[HSE06 on r2SCAN geometries] non-crystalline In-Zn oxide of metal composition In:Zn = 2:1, O atom (bonded to 4 In; 3.95 Å from the defect) at an O vacancy holding one H (charge -1; as H on metal; the missing O was bonded to 2 In and 2 Zn; nearest metals Zn at 2.1 Å, Zn at 2.2 Å, In at 2.5 Å, In at 2.5 Å and In at 3.2 Å) (remark: such values missed their lab check; a learned potential made the glass; the structure isn't a minimum in HSE06; it may ionize in a larger cell; metals trap two of the electrons, and in HSE06 such forms are almost never as stable as charge +1; includes a lasting rearrangement of the glass): oxygen-17 quadrupolar coupling C_Q = 4.11 MHz
[r2SCAN meta-GGA] non-crystalline In-Ga oxide of metal composition In:Ga = 1:1, Ga atom (bonded to 4 O; 2.66 Å from the defect) at interstitial H (charge -1; as H on metal; nearest metals In at 1.8 Å, In at 2.1 Å, Ga at 2.7 Å, In at 3.2 Å and Ga at 3.4 Å) (remark: such values missed their lab check; a learned potential made the glass; usually not the lowest form at this charge; includes a lasting rearrangement of the glass): ⁷¹Ga QCC (C_Q) = -10.0 MHz, EFG tensor asymmetry = 0.40